DFT results

formula	system	functional	remark	solute contribution to the specific grain boundary resistance [fΩ m²]	areal resistance [fΩ m²]	mean electron reflectivity [%]	conductance per area from the Landauer formula [×10¹⁵ S/m²]
Zn solute at the Σ9 (114)[1-10] STGB in bcc W	substitutional (W replaced), solute loading 4.69 atoms per nm²	LAK + Landauer transport	the same calculation in r2SCAN missed its lab check on pure metals' clean boundaries; may not be converged	0.55	2.10	61.6	0.2936
Co_Ni substitutional defect at the (111) twin boundary of MnP-type NiSi	solute coverage of 0.88 nm⁻²	r²SCAN + Landauer transport	this method missed its lab check on pure metals' clean boundaries; the solute hardly binds there; the solute's site lies off the boundary plane; may not be converged	0.040	1.59	49.4	0.3098
Ru substituting for Al at the Σ3 (111)[1-10] symmetric tilt grain boundary in CsCl-type NiAl	solute coverage of 7.04 nm⁻²	r²SCAN + Landauer transport	this method missed its lab check on pure metals' clean boundaries; may not be converged	-0.066	0.634	40.6	0.6415
silicon at the Σ3 (111) coherent twin boundary with a [1-10] tilt axis in fcc aluminum	substitutional (Al replaced), solute loading 2.89 atoms per nm²	PBEsol + Landauer transport	the same calculation in r2SCAN missed its lab check on pure metals' clean boundaries; the solute hardly binds there; the solute's site lies off the boundary plane; may not be converged	0.063	0.195	22.3	1.144
Ti_Co at the Σ3 (112)[1-10] STGB in fluorite-type CoSi2	solute coverage of 0.96 nm⁻²	LAK + Landauer transport	the same calculation in r2SCAN missed its lab check on pure metals' clean boundaries; may not be converged	0.050	1.86	60.0	0.3226
Si at the Σ5 CSL twist boundary on the (001) plane of fcc Ir	substitutional (Ir replaced), solute loading 1.35 atoms per nm²	PBEsol + Landauer transport	the same calculation in r2SCAN missed its lab check on pure metals' clean boundaries; may not be converged	0.029	0.630	56.3	0.8929
Co substituting for Sc at the Σ5 (310)[001] symmetric tilt grain boundary in L12 Al3Sc	solute coverage of 1.89 nm⁻²	r²SCAN + Landauer transport	this method missed its lab check on pure metals' clean boundaries; may not be converged	0.33	2.12	55.1	0.2597
Sc at the Σ3 symmetric tilt GB (coherent twin, plane (112), axis [1-10]) in bcc Mo	substitutional (Mo replaced), solute loading 1.37 atoms per nm²	PBEsol + Landauer transport	the same calculation in r2SCAN missed its lab check on pure metals' clean boundaries; the solute hardly binds there; the solute's site lies off the boundary plane; may not be converged	0.092	0.740	47.9	0.6470
P-doped Σ7 (0001) twist grain boundary of hcp Ru	substitutional (Ru replaced), solute loading 0.75 atoms per nm²	LAK + Landauer transport	the same calculation in r2SCAN missed its lab check on pure metals' clean boundaries; may not be converged	0.004	0.637	51.9	0.8145
Ag substituting for Cu at the Σ5 (310)[001] symmetric tilt grain boundary in θ-CuAl2	solute coverage of 1.1 nm⁻²	r²SCAN + Landauer transport	this method missed its lab check on pure metals' clean boundaries; may include another fault beside the boundary; may not be converged	-0.001	0.501	31.7	0.6323
W substituting for Al at the Σ3 (111)[1-10] symmetric tilt grain boundary in CsCl-type RuAl	solute coverage of 1.62 nm⁻²	LAK + Landauer transport	the same calculation in r2SCAN missed its lab check on pure metals' clean boundaries; the solute hardly binds there; the solute's site lies off the boundary plane; may not be converged	-0.070	1.46	66.9	0.4589
W at the fcc Cu Σ27 (115) symmetric tilt boundary about [1-10]	substitutional (Cu replaced), solute loading 1.0 atoms per nm²	r²SCAN + Landauer transport	this method missed its lab check on pure metals' clean boundaries; may depend on the cell's size; may not be converged; the boundary changed form in its last relaxation	0.298	0.419	32.1	0.7659
Sn on the Si sublattice at the (131) twin in C54 TiSi2	areal solute density 1.37 atoms/nm², lattice parameters ordered a < b < c	r²SCAN + Landauer transport	this method missed its lab check on pure metals' clean boundaries; may not be converged	-0.2	1.74	52.1	0.2991
zinc at the Σ3 (111) coherent twin boundary with a [1-10] tilt axis in fcc rhodium	substitutional (Rh replaced), solute loading 3.2 atoms per nm²	PBEsol + Landauer transport	the same calculation in r2SCAN missed its lab check on pure metals' clean boundaries; may not be converged	0.184	0.262	36.6	1.396